Computed values

orthorhombic O3SmV by r2SCAN+U -> incompressibility 198 GPa
B3Ir (space group P63/mmc) by r2SCAN meta-GGA -> incompressibility 298 GPa
spiroffite-type Co2O8Te3(110) by r2SCAN meta-GGA -> surface formation energy 0.4 J/m²
PbTe2 (space group I4/mcm) by the RPA on the volume (on r2SCAN's orbitals) -> RPA atomic volume 32.82 A^3/atom